{"compound": "reaction Al(N(CH3)2)2Cl* → Al(N(CH3)2)2* + Cl* on Al/Cu-terminated θ-CuAl2(101)", "method": "RPBE//rev-vdW-DF2", "remark": "the top lies below the separated reactants or products", "activation barrier relative to the adsorbed reactant [eV]": 0.38, "transition-state level on the energy profile, with the gas-phase reactant as zero [eV]": -0.52}
{"compound": "the reaction NH3* → NH2* + H* on Al/Cu-terminated η2-CuAl(001) (axes b < c < a)", "method": "rev-vdW-DF2", "remark": "this method missed its lab check", "activation barrier relative to the adsorbed reactant [eV]": 0.95, "transition-state level on the energy profile, with the gas-phase reactant as zero [eV]": -0.17}
{"compound": "the reaction CH3C(CH2)N* → CH3C(CH)N* + H* on Ni/Si-terminated NiSi(010) (axes b < a < c)", "method": "rev-vdW-DF2", "remark": "this method missed its lab check", "activation barrier relative to the adsorbed reactant [eV]": 1.15}
{"compound": "the reaction Ru(chd)(CO)3* → Ru(CO)3* + chd* on Ru(10-15) precovered with 5.9 CO per nm²", "system": "1.69 nm² cell, chd: 1,3-cyclohexadiene", "method": "r²SCAN+rVV10//rev-vdW-DF2", "remark": "the same calculation in rev-vdW-DF2 missed its lab check on clean surfaces' barriers; the barrier may be far too high, as the path may not begin at the reactant's lowest pose; DFT didn't follow the whole path", "activation barrier relative to the adsorbed reactant [eV]": 1.12}
{"compound": "reaction Co(tmeda)Cl2* → Co(CH3N(CH3)CH2CHN(CH3)CH3)Cl2* + H* on Si-terminated CoSi2(111)", "system": "tmeda: tetramethylethylenediamine", "method": "RPBE//rev-vdW-DF2", "remark": "the barrier may be far too high, as the path may not begin at the reactant's lowest pose; only an estimate, as no saddle converged", "activation barrier relative to the adsorbed reactant [eV]": 1.03, "transition-state level on the energy profile, with the gas-phase reactant as zero [eV]": 0.74}
{"compound": "the reaction Al(N(CH3)2)2(acac)* → Al(N(CH3)2)2* + acac* on Al-terminated NiAl(100)", "system": "acac: acetylacetonate", "method": "rev-vdW-DF2", "remark": "this method missed its lab check; DFT didn't follow the whole path", "activation barrier relative to the adsorbed reactant [eV]": 1.13, "transition-state level on the energy profile, with the gas-phase reactant as zero [eV]": -2.98}
{"compound": "SiHCl3* → SiCl3* + H* step on a CoSi(100) slab with Co/Si termination and 3.2 Me-amd per nm² already adsorbed", "system": "1.56 nm² cell, Me-amd: N,N'-dimethylacetamidinate", "method": "r²SCAN+rVV10//rev-vdW-DF2", "remark": "the same calculation in rev-vdW-DF2 missed its lab check on clean surfaces' barriers; the layer has a lower arrangement that the search missed; a lower path may have been missed; the saddle is mainly another motion than the bond's breaking; the slab's lower magnetic state isn't used", "activation barrier relative to the adsorbed reactant [eV]": 0.50, "transition-state level on the energy profile, with the gas-phase reactant as zero [eV]": -0.09}
{"compound": "dissociation of adsorbed IrO into adsorbed Ir and O on Ir(100)", "method": "RPBE//rev-vdW-DF2", "remark": "a much lower path may exist", "activation barrier relative to the adsorbed reactant [eV]": 2.00}
{"compound": "dissociation of adsorbed SiF3CH3 into adsorbed CH3 and SiF3 on Si-terminated ZrSi2(021) (lattice parameters c < a < b)", "method": "r²SCAN+rVV10//rev-vdW-DF2", "remark": "the same calculation in rev-vdW-DF2 missed its lab check", "activation barrier relative to the adsorbed reactant [eV]": 1.45, "transition-state level on the energy profile, with the gas-phase reactant as zero [eV]": 1.13}
{"compound": "dissociation of adsorbed SiH3Cl into adsorbed SiH2Cl and H on Cl-covered, Si-terminated tetragonal WSi2(112) (8.0 Cl nm⁻²)", "system": "1.24 nm² surface supercell", "method": "RPBE//rev-vdW-DF2", "remark": "the surface itself rearranges; the layer has a lower arrangement that the search missed; the layer rearranges into a higher form than its reference, and a lower one may exist; may include a further rebuilding of the surface; the reactant is unbound in this method, so this means little", "activation barrier relative to the adsorbed reactant [eV]": 1.85}
{"compound": "MoBr4* → MoBr3* + Br* on I-precovered, Si-terminated Mo3Si(110) (5.9 I/nm²)", "system": "1.35 nm² surface supercell", "method": "rev-vdW-DF2", "remark": "this method missed its lab check on clean surfaces' barriers; an adsorbed state may be short-lived", "activation barrier relative to the adsorbed reactant [eV]": 0.54}
{"compound": "the reaction CH2CHCC* → CHCHCC* + H* on Al/Ru-terminated RuAl(110)", "method": "rev-vdW-DF2", "remark": "this method missed its lab check", "activation barrier relative to the adsorbed reactant [eV]": 0.21}
{"compound": "breakdown of Co(PF3)4 already adsorbed on cobalt (0001) into Co(PF3)3* and PF3*", "method": "rev-vdW-DF2", "remark": "this method missed its lab check", "activation barrier relative to the adsorbed reactant [eV]": 0.55}
{"compound": "dissociation of adsorbed Ta(NH3)F5 to adsorbed TaF5 and NH3 on N-terminated ε-TaN(10-11)", "method": "optB88-vdW//rev-vdW-DF2", "remark": "the same calculation in rev-vdW-DF2 missed its lab check", "activation barrier relative to the adsorbed reactant [eV]": 0.86}
{"compound": "the reaction CHCHCHCHCH* → CHCHCHCH* + CH* on Al-terminated Ni2Al3(10-11)", "method": "RPBE//rev-vdW-DF2", "activation barrier relative to the adsorbed reactant [eV]": 0.75}
{"compound": "AlF2* → AlF* + F* on Rh(100)", "method": "optB88-vdW//rev-vdW-DF2", "remark": "the same calculation in rev-vdW-DF2 missed its lab check", "activation barrier relative to the adsorbed reactant [eV]": 0.86}
{"compound": "AlFI* dissociation to AlI* + F* on the (110) face of Al-terminated D0₂₃ (ZrAl3-type) ZrAl3", "method": "r²SCAN+rVV10//rev-vdW-DF2", "remark": "the same calculation in rev-vdW-DF2 missed its lab check", "activation barrier relative to the adsorbed reactant [eV]": 0.56}
{"compound": "bond-breaking step N2H4* → NH2NH* + H* on fluorine-precovered molybdenum (321), 10.8 F nm⁻²", "system": "surface cell area 1.11 nm²", "method": "RPBE//rev-vdW-DF2", "remark": "the layer rearranges into a higher form than its reference, and a lower one may exist", "activation barrier relative to the adsorbed reactant [eV]": 0.96}
{"compound": "reaction Hf(MeCp)* → Hf(cyclo[C(CH2)CHCHCHCH])* + H* on Hf/N-terminated HfN(100)", "method": "rev-vdW-DF2", "remark": "this method missed its lab check; the barrier may be too low, as DFT didn't follow the whole path", "activation barrier relative to the adsorbed reactant [eV]": 0.79}
{"compound": "reaction HfCpCl3* → Hf(cyclo[CCHCHCHCH])Cl3* + H* on Si-terminated HfSi(210) (axes b < c < a)", "method": "RPBE//rev-vdW-DF2", "remark": "the barrier may be too low, as DFT didn't follow the whole path", "activation barrier relative to the adsorbed reactant [eV]": 0.89, "transition-state level on the energy profile, with the gas-phase reactant as zero [eV]": 0.42}
{"compound": "the reaction SiCl3OC(CH3)(CHC(CH3)(O))* → acac* + SiCl3* on Sc/Si-terminated ScSi(010) (axes c < a < b)", "system": "acac: acetylacetonate", "method": "rev-vdW-DF2", "remark": "this method missed its lab check; a lower, chelated state may have been missed; the path may rise further; it probably has a faster way to split; only an estimate, as no saddle converged", "activation barrier relative to the adsorbed reactant [eV]": 0.05}
{"compound": "dissociation of adsorbed SiCl4 into adsorbed SiCl3 and adsorbed Cl on the Si-terminated (011) surface of MnP-type RhSi (b < a < c setting) precovered with 20.2 Rh per nm²", "system": "1.58 nm² surface supercell", "method": "RPBE//rev-vdW-DF2", "remark": "the saddle is mainly another motion than the bond's breaking; the reactant is unbound in this method, so this means little", "activation barrier relative to the adsorbed reactant [eV]": 0.39}
{"compound": "the reaction Ti(cyclo[CCHCHCHCH])(Cp)* → Ti(Cp)* + cyclo[CCHCHCHCH]* on Si/Ti-terminated Ti5Si3(0001)", "method": "RPBE//rev-vdW-DF2", "remark": "the program warned about an electronic state; an adsorbate's ring lies on the surface, and has nearly left its metal; the path may rise further; only an estimate, as no saddle converged", "activation barrier relative to the adsorbed reactant [eV]": 1.00}
{"compound": "breakdown of Pt(CH2)(CH3)(CO)2 already adsorbed on platinum (111) into Pt(CH3)(CO)2* and CH2*", "method": "r²SCAN+rVV10//rev-vdW-DF2", "remark": "the same calculation in rev-vdW-DF2 missed its lab check; a bond is so stretched that an adsorbate may be little more than its pieces; a ligand is bound by another atom than usual; the barrier may be far too high, as the path may not begin at the reactant's lowest pose", "activation barrier relative to the adsorbed reactant [eV]": 0.80}